We ran GGA-PBEsol on a neutral V-on-Al antisite in V2AlC MAX phase [P63/mmc] (32-atom cell) and found that its density of states within about 0.4 eV of the Fermi level is 0.586 states/eV per atom.
When ScRhZn4 [F-43m] is calculated with DD-r2SCANH, the calculated widest gap near the Fermi level is 0.570 eV and the calculated gap between filled and empty levels is 0.570 eV.
We ran r²SCAN on a neutral V-on-Ta antisite (14-fold site) in Ta4V3 [P6/mmm] (28-atom cell) and found that its mean outward shift of the defect site's first shell of neighbours is -0.022 Å and its largest shift of a host atom is 0.071 Å.
When the (010) surface of LaZnAl [Pnma] (9.3 Å film) is calculated with r²SCAN, the work function is 3.38 eV.